Simulation summary

* amorphous In-Ga-Zn oxide (In:Ga:Zn = 1:3:2), Zn atom (bonded to 4 O and 1 H; to 4 O without the defect; 1.76 Å from the defect) at interstitial H (charge -1; as H on metal; nearest metals Ga at 1.6 Å, Zn at 1.8 Å, Ga at 3.0 Å, Ga at 3.3 Å and Zn at 3.4 Å): LAK on r²SCAN geometries (remark: such values missed their lab check; a learned potential made the glass; usually not the lowest form at this charge) ⁶⁷Zn quadrupole coupling C_Q (eQV_zz/h) -20.0 MHz
* SiO* → O* + Si* on Al/Ir-terminated IrAl(110): r²SCAN+rVV10//rev-vdW-DF2 (remark: the same calculation in rev-vdW-DF2 missed its lab check; a pose that displaces a surface atom is lower; only an estimate, as no saddle converged) E_a from the adsorbed reactant 0.57 eV